Simulation summary

NaAlSi in P4/nmm, -1% equibiaxial strain in (001) by PET-OMat-S (machine-learned potential) → E(ε) − E(0) 1.243 meV/atom, mean in-plane stress (negative in compression) -0.967 GPa